Simulation summary

Formula	Space group	Case	Theory	Shortest Cu–Cu distance [Å]	d_min(Cu–Zr) [Å]	d_min(Cu–N) [Å]	Shortest Zr–Zr distance [Å]	d_min(Zr–N) [Å]	Shortest N–N distance [Å]
ZrN (zirconium(III) nitride)	Fm-3m	random distribution of Cu on the Zr sublattice, 2.9 per 100 lattice sites, or 6% of the Zr sites	PBEsol	2.52	2.77	1.85	3.10	2.17	3.00